At the SevenNet-l3i5 (machine-learned potential) level, Al$_2$LaLuO$_6$ [Fm$\bar{3}$m] shows a wavenumber of the lowest-lying optical phonon at the Brillouin zone centre (negative if imaginary) of -264.8 cm^-1.

At the SevenNet-l3i5 (machine-learned potential) level, CCd$_2$OSr [P3m1] shows a wavenumber of the lowest-lying optical phonon at the Brillouin zone centre (negative if imaginary) of 37.36 cm^-1.

According to r²SCAN, wurtzite AlSb (uniaxial [0001] strain of -0.75%) has a wavenumber of the lowest-lying optical phonon at the Brillouin zone centre (negative if imaginary) of 49.31 cm^-1.

At the PBE+D3(BJ) level, delta-GaSe [P6$_3$mc] (under biaxial strain of -1.2% in the (0001) plane) shows a wavenumber of the lowest-lying optical phonon at the Brillouin zone centre (negative if imaginary) of 12.81 cm^-1.

According to PET-OMAD-S (machine-learned potential), NbP [P-6m2] (on the lattice of WP) has a wavenumber of the lowest-lying optical phonon at the Brillouin zone centre (negative if imaginary) of 423.7 cm^-1.

At the r²SCAN level, Al$_5$N$_8$Sc$_3$ [Pm] shows a wavenumber of the lowest-lying optical phonon at the Brillouin zone centre (negative if imaginary) of 138.6 cm^-1, a ⟨ε$_∞$⟩ of 5.082 and a static refractive index n(0) averaged over directions of 2.254.

At the PBE+D3(BJ) level, In$_2$SSe [P$\bar{6}$m2] shows a wavenumber of the lowest-lying optical phonon at the Brillouin zone centre (negative if imaginary) of 21.38 cm^-1.

According to LDA, CaO$_6$PbSn$_2$ [P4/mmm] has a wavenumber of the lowest-lying optical phonon at the Brillouin zone centre (negative if imaginary) of -141.5 cm^-1.

At the MACE-MPA-0 (machine-learned potential) level, Mg4MnO5 [R-3m] shows a wavenumber of the lowest-lying optical phonon at the Brillouin zone centre (negative if imaginary) of 106.9 cm^-1.

At the LDA level, In$_4$PSb$_3$ [P$\bar{4}$3m] shows a wavenumber of the lowest-lying optical phonon at the Brillouin zone centre (negative if imaginary) of 41.07 cm^-1.

According to PET-OMAD-S (machine-learned potential), O$_6$Pb$_2$TaY [Amm2] (ε = +4.5% along [010], all other strain components zero) has a wavenumber of the lowest-lying optical phonon at the Brillouin zone centre (negative if imaginary) of 39.74 cm^-1.

At the PET-OMat-S (machine-learned potential) level, FeNiPbZn [P4mm] shows a wavenumber of the lowest-lying optical phonon at the Brillouin zone centre (negative if imaginary) of 59.30 cm^-1.